{"compound": "Pt2Ti2GeSi", "space_group": "R3m, No. 160", "system": "(0001)-plane biaxial strain: -3%", "method": "r²SCAN", "strain energy per atom [meV/atom]": 32.98, "mean in-plane stress (negative in compression) [GPa]": -10.51}